Simulation summary

[r2SCAN+rVV10] Fr4ZnSb2 (R-3m): 3d-projected electron count per Zn site in the occupied bands = 10, Zn 3d-band center vs. VBM (occupied states) = -6.90 eV, 5s-projected electron count per Sb site in the occupied bands = 1.8, Sb 5s-band center vs. VBM (occupied states) = -7.94 eV, 5p-projected electron count per Sb site in the occupied bands = 4.6, Sb 5p-band center vs. VBM (occupied states) = -0.79 eV